Computed values

r2SCAN+SOC predicts that Ba3Ge4(100) surface in Immm (10.6 Å film) has a work function of 2.51 eV. v2-sregTM predicts that a 2D sheet of TaHf2S3Se3 (remark: doubtful) has a work function of 5.04 eV. Stillinger-Weber (force field) gives ordered Cd0.6Hg0.4S0.4Se0.6 in R3m a c44 of 26.25 GPa and a Hill-averaged Poisson ratio of 0.282. r2SCAN meta-GGA gives a neutral Al vacancy (12-fold site) in Al5Ga2Ca2 in P4/mmm (36-atom cell, from the pure elements) a defect formation enthalpy ΔHf of 0.29 eV. r2SCAN+rVV10 predicts that a neutral Ni-on-P antisite defect in Ni6SrP2 in P4/mmm (36-atom cell) has a DOS within ~0.4 eV of EF of 0.942 states/eV per atom, an electron spin polarization in an energy window around EF of -32.96 % and a largest local magnetic moment (spin contribution) of 0.883 Bohr magnetons. HSEsol gives In substituting for Hf in a sheet of HfSHBr (1 in 9) (remark: doubtful) an ionization potential of 6.91 eV. DFT (PBEsol) gives GaPt2YSi in P4/nmm (remark: without LO-TO splitting) an ω_max(Γ) of 423 cm-1. HISS predicts that CuNiNb6(100) surface in I4/mmm (6.9 Å film) has a DOS within ~0.2 eV of EF of 0.788 states/eV per atom.